First-principles data

- gaseous ZrH(OMe)3: PBE0-D3(BJ) Zr-H distance (centre to ligand) 1.874 Å, Zr-O distance (centre to ligand) 1.913 Å, intrinsic atomic orbital charge on the central Zr 1.47 e, Bader charge on the central Zr 2.50 e
- gaseous ZrHCl2⁻, triplet, anion of: dichlorohydridozirconium: ωB97X-D3(BJ) (remark: a ground state's spin is unsure) Zr-H distance 1.928 Å, Zr-Cl distance (center to ligand) 2.448 Å, Cl-Zr-Cl angle 137 degrees, Cl-Zr-H angle 111 degrees
- the gas-phase ligand exchange ZrCl4 + BH3 → ZrHCl3 + BH2Cl: ωB97X-D3(BJ) Zr-H distance (new bond in the first product) 1.82 Å, Zr-H Mayer bond order (new bond in the first product) 0.98, Hirshfeld charge on the Zr in the first product 0.64 e